Computed values

MoO2Cl2 adsorbed on a full inhibitor layer of butylphosphonic acid (bound by BuPO3H2 + OH* → PC4H10O3* + H2O; 5.4 per nm²) on amorphous Al₂O₃ with 7.2 OH per 100 Å² of surface (1.11 nm² cell) was studied in ωB97M-V//r²SCAN+rVV10 (remark: not checked against measurements; one patch of a glass that a learned potential made; the reference layer relaxed to a lower form; the slab has a lower form), where its adsorption energy for molecular (undissociated) adsorption, negative if favourable equals -0.52 eV.

a metal–ferroelectric–metal stack (P4mm KNbO₃ (001) film, CoAl (001) electrodes with Co termination, short-circuited) (17 cation planes thick, ending in KO, CsCl-type CoAl strained to fit the film, abrupt single-domain model, planes counted from the interface that the polarization points away from) was studied in r²SCAN+rVV10 (remark: not checked against measurements), where its average cation charge from Bader analysis in cation layer 7 equals 0.83 e, its average cation charge from Bader analysis in cation layer 8 equals 2.86 e, its average cation charge from Bader analysis in cation layer 9 equals 0.83 e, its average cation charge from Bader analysis in cation layer 10 equals 2.86 e, its average cation charge from Bader analysis in cation layer 11 equals 0.83 e and its average cation charge from Bader analysis in cation layer 12 equals 2.86 e.

Within HISS, the point defect Ni_Si in diamond cubic elemental silicon (space group Fd3̄m, No. 227) (net spin 1 μB at charge -1 and 2 μB at charge -2) (remark: the spin is unsure; the carrier changes its orbital on the way; such barriers missed their lab check, and real ones can be far lower) is found to have a ΔE_b for electron capture, q = -1 (classical, from potential energy curves along the configuration coordinate) of 0.05 eV, a Marcus barrier for conduction-band electron capture by the -1 charge state of 0.05 eV and a Marcus-theory energy barrier to hole capture, initial charge -2 of 1.85 eV.

gaseous Ge(NEtMe)4 was studied in PBE0-D3(BJ), where its dipole moment of the molecule, μ equals 0.00 D, its E_HOMO equals -5.84 eV, its calculated ε_LUMO − ε_HOMO equals 5.61 eV, its ZPE correction to the electronic energy equals 1164.8 kJ/mol, its S°_298 equals 669 J/(mol K) and its harmonic vibrational frequency of the most intense IR band equals 2974 cm^-1.

Within ωB97M-V/SMD//B3LYP-D4 with 12 explicit outer waters plus a DLPNO-CCSD(T) correction found without them, the ligand exchange [Ge(OH)₆]²⁻ + H₄SiO₄ → [Ge(H₂SiO₄)(OH)₄]²⁻ + 2 H₂O in water (ligand, in any protonation state: silicate) (remark: not checked against measurements, and ωB97M-V/SMD's mean absolute error on binding constants is 1.8 log units) is found to have a log10(K_eq) at T = 25 °C of 5.0.

Butanethiol adsorbed on chlorinated (1̄11) surface of monoclinic HfO₂ with terminal and bridging Cl coverages of 2.3 and 6.9 nm⁻², respectively (1.31 nm² cell, gas at 10 Pa) was studied in transition-state theory on HSE06-D3(BJ)//r²SCAN+rVV10 (remark: not checked against measurements; includes the strain of a crowded layer), where its log₁₀ of the equilibrium fractional surface coverage of the undissociated molecule at 250 °C, reactions excluded equals -7.3.

the reaction TiCpCl* → TiCl* + (Cp)* on Si-terminated C54-TiSi2(111) was studied in harmonic transition-state theory on rev-vdW-DF2 (remark: this method missed its lab check on barriers; the saddle is mainly another motion than the bond's breaking), where its base-10 logarithm of the forward reaction rate constant in s⁻¹ at 200 °C equals 0.0, its base-10 logarithm of the forward reaction rate constant in s⁻¹ at 300 °C equals 2.4 and its base-10 logarithm of the forward reaction rate constant in s⁻¹ at 400 °C equals 4.0.

The point defect Au_Zn in ordered inverse spinel dizinc stannate (space group P4₁22, No. 91) (on the 4c site with 4 O neighbours at a mean 1.99 Å) was studied in DD-RSH-CAM (remark: this method missed its lab check on levels), where its FWHM at room temperature of the luminescence from hole capture by a centre of charge -1 equals 0.59 eV.